Computed values

Calculations on SrCeAsP (R3m) with r2SCAN+rVV10 yield a hole effective mass in the ab plane of 1.1 m₀ and a hole effective mass along [001] of 1.6 m₀.
Calculations on MgZr4Au5 (P4/mmm) with DFT (r2SCAN) yield a spectral width of the indefinite-permittivity range of 0.00 eV and an average interband ε₂ between 800 and 2500 nm of 31.
Calculations on Ba3Ga4O9 (P-1) with r2SCAN shifted to the HSE06 gap yield a photon energy at which the direct absorption coefficient reaches 1 μm⁻¹ of 4.94 eV, a theoretical onset–gap separation (E_onset − E_gap) of 0.26 eV, a photon energy at which the direct absorption coefficient reaches 10 μm⁻¹ of 5.67 eV, an absorption coefficient at 589 nm from direct transitions of 0.00 per μm and an ideal solar cell efficiency η (thickness L = 0.5 μm, direct absorption) of 0.0 %.
Calculations on Sr2Ca (Cmcm) with DFT (r2SCAN) yield a bulk resistivity times mean free path along the axis where the product is largest of 170 ×10⁻¹⁶ Ω m² and a current spin polarization of 83 %.